With r2SCAN on r2SCAN+rVV10 geometries, we obtain for an unsupported (011) thin film of polar orthorhombic HfO₂ (space group Pmn21) with a thickness of 5 metal-atom layers (indexed with a = 3.4 Å, b = 5.1 Å, c = 3.8 Å, no adsorbates, positive and negative faces defined by the polarization of the unrelaxed slab) (remark: not checked against measurements) an energy of the parent bulk crystal relative to the bulk monoclinic (P21/c) phase of 125.0 meV per cation.
Calculations on a free-standing (001) film of 6 cation layers cut from tetragonal (P42/nmc) ZrO2 (indexed on a 3.6 × 3.6 × 5.2 Å cell, with 1 × (O replaced by 2 F) on each face per 26 Å² cell) with HSE06 on r2SCAN+rVV10 geometries (remark: not checked against measurements) yield an energy of the parent bulk crystal relative to the bulk monoclinic (P21/c) phase of 95.3 meV per cation.
With r2SCAN on r2SCAN+rVV10 geometries, we obtain for a free-standing (001) film of 2 cation layers cut from monoclinic (P21/c) Hf0.5Zr0.5O2 (Hf and Zr in alternate planes, in-plane lattice relaxed, with areas as cut, bare) (remark: not checked against measurements) an energy of the parent bulk crystal relative to the bulk monoclinic (P21/c) phase of 0.3 meV per cation.